- O vacancy with added F near the interface of SiO2 on the polar faces of GaN, 0.7 Å into the amorphous SiO2 from interface 1, the Ga face, (0001), of GaN against SiO2: HISS (remark: one site in one model; not checked against measurements) binding energy of F relative to a free F atom (positive if bound), charge state +1 before and after binding 6.86 eV, binding energy of F relative to a free F atom (positive if bound), charge state 0 before and after binding 5.42 eV, binding energy of F relative to a free F atom (positive if bound), charge state -1 before and after binding 5.17 eV, fluorine binding energy referenced to the free atom (Fermi energy at the GaN valence-band maximum, positive if favourable) 4.35 eV, Eb vs. free F atom (EF = Ev + Eg/2 in GaN, > 0 if bound) 6.38 eV, energy released on binding a free F atom with the Fermi level at the bottom of the GaN conduction band 5.23 eV
- Dy-doped wurtzite AlN with Dy on 33.3% of cation sites, stress-free, one quasi-random Al32Dy16N48 cell, single domain: DFT-LDA (remark: not checked against measurements) e33 2.15 C m⁻², e31 -0.80 C m⁻², e15 -0.42 C m⁻², e31,f -2.01 C m⁻²